r2SCANh run on LiNb6O12 (space group P21/c) (remark: the magnetic order is undecided) finished: largest atomic moment = 0.17 μB, magnetisation = 0.00 T
SCAN run on α-Sr2VO4 (space group I4/mmm) finished: energy of formation = -3.06 eV/atom
r2SCAN+rVV10 run on Lu₂I₂Cl (space group C2/m, #12), (201̄) face finished: surface energy = 0.11 J/m2
r2SCAN+rVV10 run on LaI₂Cl (space group I4/m, #87), (310) face finished: surface energy = 0.25 J/m2
r2SCAN run on MgHfZr₂N₄ (space group P6₃/mmc, #194) finished: volume = 11.6 Å³/atom
r2SCAN+U run on CuIn₁₁W₁₂O₄₈ (space group Cm, #8) finished: energy of formation = -2.04 eV/atom
r2SCAN+rVV10 run on BaGe₃ (space group P6₃/mmc, #194), (101̄0) face finished: work function = 2.15 eV
HSE06 run on Bi3Ga4S4 (space group P312) finished: calculated least direct gap = 0.23 eV, calculated band gap with spin-orbit coupling = 0.00 eV